Calculations on PbSi₂CGe₂ (Cm) with DFT-r2SCAN yield a Pb-site bond distance averaged over the first neighbor shell of 2.854 angstrom.

With DFT-PBEsol, we obtain for NbCr₂TiO₈ (Cmmm) (remark: without LO-TO splitting) a highest Γ-point phonon frequency of 781 cm⁻¹.

With DFT-PBE, we obtain for TiVC₂ (R3̄m) a V/N of 9.5 Å^3/atom.

Calculations on rock-salt LiCl (Fm-3m) (+3% biaxial strain in the (110) plane) with DFT-r2SCAN (remark: doubtful) yield a reciprocal of the direction-averaged inverse hole effective mass of 1.171 m_0.